Calculated properties

Calculations on Bi substituting for Se in Cd3Se2Te (space group Imm2) (1 in 10) with GGA-PBEsol yield an energy of substitution of 2.4 eV.